With PBEsol, we obtain for AlCo6 in R-3 (at 6 GPa) an atomic volume of 10.6 A^3/atom.
With SOGGA11, we obtain for Al4Zr3 in Immm an atomic volume of 19.4 A^3/atom.